DFT results

PET-OMat-S (machine-learned potential) run on Fe2Co2PdNi3 (Pmm2) finished: ΔE_f = -0.04 eV atom⁻¹
PBEsol run on W3GePb5 (Fmm2) (remark: doubtful: it includes the strain energy of another functional's geometry) finished: ΔE_f = 0.82 eV atom⁻¹